Zr3MnRu2 in P4/mmm; r²SCAN (remark: With all its spins parallel, the crystal lies 8.0 meV per spin above this order in r2SCAN, which is far less than in the model. So its spins don't follow the model, and none of these values can be relied on); antiferromagnetic-to-paramagnetic transition temperature 1090 K; T_MFA 1500 K; TCW 1310 K; energy span of the magnon dispersion 688 meV; fastest spin-wave speed 53 km/s; smallest spin wave velocity 40 km/s
CaSc2Ni9 in R-3m; r²SCAN+SOC; magneto-crystalline anisotropy energy density K_MCA -0.27 MJ/m³; magnetic anisotropy ΔE -0.029 meV per magnetic atom
Zr2Co2Pd in P4/mbm; r²SCAN+SOC; orbital magnetic moment of zirconium with spins along c 0.000 μB; orbital moment of Zr for a-axis magnetisation -0.003 μB
Hf3Ni2Ir in Cmmm; r²SCAN; Ir quadrupolar coupling magnitude 327 MHz; highest nuclear quadrupole resonance frequency of iridium 182 MHz
Ti4NbNi in P4/mmm; r²SCAN; antiferromagnetic-to-paramagnetic transition temperature 35 K; T_MFA 41 K; TCW -34 K; energy span of the magnon dispersion 75 meV
BT2 in Pnma, Ba_i; r²SCAN with HSE06 band edges (remark: further charges may be stable); trap level Et − Ev (+/2+) 3.87 eV; trap depth Ec − Et (+/2+) 0.67 eV
Ti2IrCu in P4/mmm; r²SCAN; Ir quadrupolar coupling magnitude 117 MHz; highest nuclear quadrupole resonance frequency of iridium 58.5 MHz
Y2OCl2 in C2/m; HSE; computed E_gap 0.70 eV
Li2Ag2Au2InAl in P-4m2, 197Au Mössbauer spectrum; r²SCAN; Au Mössbauer ΔEQ -0.22 mm/s; principal component of the electric field gradient at the gold site -1.96 ×10²¹ V/m²; (Vxx − Vyy)/Vzz at the Au site 0.64
Zr2InC MAX phase; r²SCAN+SOC (remark: The undoped crystal's own electrons and holes change the coefficient by 10 μV/K or more up to 10²¹ per cm³ at 300 K, up to 10²¹ at 600 K and up to 10²¹ at 900 K, and the second set's often at heavier doping and lower temperature too. Those values hang on the overlap, and on giving electrons and holes the same relaxation time. r2SCAN can close a real gap. HSE06 gives these bands no gap); S_undoped(600 K) with DOS scattering -5 uV/K
LaCoCuGe2 in I-4m2; r²SCAN+SOC; magneto-crystalline anisotropy energy density K_MCA -0.0030 MJ/m³; magnetic anisotropy ΔE -0.0017 meV per magnetic atom
rhombohedral lanthanum aluminum oxide in R-3c, Sr_La–N_O pair; HSE; pairing energy (isolated defects minus complex) for EF = Ev + Eg/2 -0.22 eV; pairing energy (isolated defects minus complex) for n-type limit, EF = Ec -0.22 eV
AgCuMgF6 in P-31c; r²SCAN shifted to the HSE06 gap; absorption coefficient at 589 nm from direct transitions 0.00 per μm; ideal solar cell efficiency for a 0.5 μm thick absorber with direct absorption only 25.6 %
KLiN2H4S2O6 in P21; r²SCAN; K a-axis RMS displacement at 298 K 0.165 Å; b-axis RMS displacement of K at 298 K 0.147 Å; 298 K rms displacement ⟨u_c²⟩^(1/2) of potassium atoms 0.141 Å; Li a-axis RMS displacement at 298 K 0.134 Å; b-axis RMS displacement of Li at 298 K 0.131 Å; 298 K rms displacement ⟨u_c²⟩^(1/2) of lithium atoms 0.143 Å
YIr2AlB in Cmcm; r²SCAN; principal component of the electric field gradient at the iridium site -20.1 ×10²¹ V/m²; (Vxx − Vyy)/Vzz at the Ir site 0.09; Ir quadrupolar coupling magnitude 397 MHz; highest nuclear quadrupole resonance frequency of iridium 199 MHz
Mn4FeCo10Ge5 in R-3m; r²SCAN+SOC; magneto-crystalline anisotropy energy density K_MCA -0.0019 MJ/m³; magnetic anisotropy ΔE -0.0002 meV per magnetic atom